[a fit to the RPA's screening (on r2SCAN's bands)] CaAl2O4 (space group C2): screening parameter = 1.37 Å⁻¹
[a fit to the RPA's screening (on r2SCAN's bands)] Ga2GeTe (space group I-42d): screening parameter = 1.16 Å⁻¹
[a fit to the RPA's screening (on r2SCAN's bands)] β-InSe: screening parameter = 1.16 Å⁻¹
[a fit to the RPA's screening (on r2SCAN's bands)] sillenite-type Bi12GeO20: screening parameter = 1.29 Å⁻¹
[a fit to the RPA's screening (on r2SCAN's bands)] InVO4-I: screening parameter = 1.34 Å⁻¹
[a fit to the RPA's screening (on r2SCAN's bands)] NaOCN (space group R3m): screening parameter = 1.36 Å⁻¹
[a fit to the RPA's screening (on r2SCAN's bands)] CaGa2O4 (space group C2): screening parameter = 1.37 Å⁻¹
[a fit to the RPA's screening (on r2SCAN's bands)] HgSH (space group P21/c): screening parameter = 1.19 Å⁻¹
[a fit to the RPA's screening (on r2SCAN's bands)] MgSnP2 (space group I-42d): screening parameter = 1.16 Å⁻¹
[a fit to the RPA's screening (on r2SCAN's bands)] Sr2BN2Cl (space group Pnma): screening parameter = 1.29 Å⁻¹
[a fit to the RPA's screening (on r2SCAN's bands)] Ag2Ga2Te3S (space group C2): screening parameter = 1.18 Å⁻¹
[a fit to the RPA's screening (on r2SCAN's bands)] Tl3BS3 (space group P21/m): screening parameter = 1.20 Å⁻¹
[a fit to the RPA's screening (on r2SCAN's bands)] TlSmS2 (space group R-3m): screening parameter = 1.22 Å⁻¹
[a fit to the RPA's screening (on r2SCAN's bands)] Li2CdO2 (space group P-3m1): screening parameter = 1.39 Å⁻¹
[a fit to the RPA's screening (on r2SCAN's bands)] ordered Ga0.5Al0.5Sb (space group R3m): screening parameter = 1.15 Å⁻¹
[a fit to the RPA's screening (on r2SCAN's bands)] Ag2SnTeSe2 (space group Cmc21): screening parameter = 1.16 Å⁻¹
[a fit to the RPA's screening (on r2SCAN's bands)] ZnIn2SnP4 (space group I-42m): screening parameter = 1.21 Å⁻¹
[a fit to the RPA's screening (on r2SCAN's bands)] BaIn2P2 (space group P63/mmc): screening parameter = 1.19 Å⁻¹
[a fit to the RPA's screening (on r2SCAN's bands)] Mg2TeO5 (space group Cmcm): screening parameter = 1.37 Å⁻¹
[a fit to the RPA's screening (on r2SCAN's bands)] spinel ZnRh2O4: screening parameter = 1.45 Å⁻¹
[a fit to the RPA's screening (on r2SCAN's bands)] LiNbO2 (space group P63/mmc): screening parameter = 1.43 Å⁻¹
[a fit to the RPA's screening (on r2SCAN's bands)] Sr2BN2Br (space group R-3m): screening parameter = 1.26 Å⁻¹
[a fit to the RPA's screening (on r2SCAN's bands)] Ga2SnGeS6 (space group Fdd2): screening parameter = 1.22 Å⁻¹
[a fit to the RPA's screening (on r2SCAN's bands)] ZnAl2GeN4 (space group I-42m): screening parameter = 1.42 Å⁻¹
[a fit to the RPA's screening (on r2SCAN's bands)] KPrSiS4 (space group P21): screening parameter = 1.23 Å⁻¹
[a fit to the RPA's screening (on r2SCAN's bands)] Mg2PN3 (space group Cmc21): screening parameter = 1.40 Å⁻¹
[a fit to the RPA's screening (on r2SCAN's bands)] Ga8O5(BO4)(BO3)3 (space group Cm): screening parameter = 1.40 Å⁻¹
[a fit to the RPA's screening (on r2SCAN's bands)] LaCd3(CN2)2F5 (space group Cm): screening parameter = 1.39 Å⁻¹
[a fit to the RPA's screening (on r2SCAN's bands)] MgSiAsP (space group I212121): screening parameter = 1.18 Å⁻¹
[a fit to the RPA's screening (on r2SCAN's bands)] stannite-type Cu2ZnSiTe4: screening parameter = 1.19 Å⁻¹
[a fit to the RPA's screening (on r2SCAN's bands)] BeCdSi2As4 (space group I-4): screening parameter = 1.22 Å⁻¹
[a fit to the RPA's screening (on r2SCAN's bands)] petedunnite (CaZnSi2O6): screening parameter = 1.45 Å⁻¹